Calculated properties

| Formula | Symmetry | Case | Functional | Remark | E_vac − EF [eV] |
|---|---|---|---|---|---|
| HfSbS4 | C2/m | two-dimensional structure, 2-layer-thick film | LDA | doubtful | 6.12 |
| Sc4IrCo2(10-11) surface | R-3m | 11.2 Å thick layer | HSE | - | 2.87 |
| BaCaPt(100) surface | P4/nmm | 7.1 Å thick layer | GGA-PBEsol | - | 2.63 |
| Fe4Co3(0001) surface | R-3m | 5.7 Å thick layer | HSEsol | - | 4.05 |